DFT results

[rev-vdW-DF2] adsorbate-free W(110) surface, ordered monolayer of the alkyne C8H6 (R-C≡CH → RCC* + ½ H2, R = phenyl), 1-molecule cell, 3.54 molecules/nm²: mean number of bonds to the surface = 6 per molecule, mean bond length from the molecule's C to the surface's W = 2.21 Å
[ωB97M-V/C-PCM//B3LYP-D4] oxidative attack of peracetic acid on the Ge–Si bond of Ge(GeH3)(SiH3)(OH)–SiH3 (a cluster mimicking SiGe) in aqueous medium, with 3 extra water molecules treated explicitly, 1 mol L⁻¹ etchant, oxidation via a multistep mechanism (remark: this method missed its lab check; ωB97M-V's barriers for Ge and SiGe are far above those from measured etch rates): Gibbs energy barrier at 25 °C (largest rise from the reactants or any minimum reached first) = 101.6 kJ/mol, log10 of the Eyring rate per bond in s⁻¹ (25 °C, 1 mol/L of etchant) = -5.0
[transition-state theory on PBE0-D3(BJ)] the gas-phase reaction SnH3(NiPr2) → SnH3(NHiPr) + propene (remark: not checked against measurements): log10 of the high-pressure rate constant in s⁻¹ (200 °C) = -14.2, log10 of the high-pressure rate constant in s⁻¹ (300 °C) = -9.4, log10 of the high-pressure rate constant in s⁻¹ (400 °C) = -5.9
[ωB97M-V/SMD//B3LYP-D4] silicon wet-etch step in which aqueous H3PO4 breaks the Si-O bond of the model cluster SiH(SiH3)2-OH, microsolvated by 3 additional H2O, c(etchant) = 1 mol/L, direct path without an adduct (remark: this method missed its lab check; the change with temperature is unreliable): Gibbs energy barrier at 80 °C (largest rise from the reactants or any minimum reached first) = 69.2 kJ/mol, log10 of the Eyring rate per bond in s⁻¹ (80 °C, 1 mol/L of etchant) = 2.6, Gibbs energy barrier at 160 °C (largest rise from the reactants or any minimum reached first) = 85.2 kJ/mol, log10 of the Eyring rate per bond in s⁻¹ (160 °C, 1 mol/L of etchant) = 2.7
[r2SCAN] amorphous oxide of In and Zn in the atomic ratio 1:2, Zn atom (neighbours O at 2.00, 2.02, 2.16, 2.25 and 2.25 Å; H at 1.77 Å; nearest metal Zn at 2.88 Å; 1.77 Å from the defect) at an O vacancy holding two H (charge +1; as two H on metals; the missing O was bonded to 2 In and 2 Zn; nearest metals Zn at 1.9 Å, In at 2.1 Å, In at 2.3 Å, Zn at 3.0 Å and Zn at 3.4 Å) (remark: a learned potential made the glass; this form is never the stable one in HSE06): net s spin on the atom (in its PAW sphere) = -0.004 electrons, net p spin on the atom (in its PAW sphere) = 0.003 electrons, net d spin on the atom (in its PAW sphere) = 0.061 electrons
[transition-state theory with Eckart tunneling on ωB97M-V//ωB97X-D3(BJ)] the gas-phase protolysis MoOF4 + HI → MoOF3I + HF (remark: this method missed its lab check on rates; part of the path wasn't followed, so the barrier may be higher): log10 of the reaction probability per collision (100 °C, high-pressure limit) = -12.2, log10 of the reaction probability per collision (200 °C, high-pressure limit) = -10.4, log10 of the reaction probability per collision (300 °C, high-pressure limit) = -9.2, log10 of the reaction probability per collision (400 °C, high-pressure limit) = -8.4
[PBE0-D3(BJ)//ωB97X-D3(BJ)] gas-phase DEA reaction AlH(AsH3) + e⁻ → Al(AsH3)⁻ + H (remark: not checked against measurements; the neutral has a lower form): thermochemical threshold energy at 0 K = 2.19 eV
[r2SCAN with HSE06 band edges + a polaron self-interaction correction] wurtzite GaN, Ag atom occupying a Ga lattice site, using elemental reference phases for the atomic chemical potentials (remark: not checked against measurements): formation energy with Fermi level in mid gap = 5.89 eV, most stable charge with Fermi level in mid gap = -1 e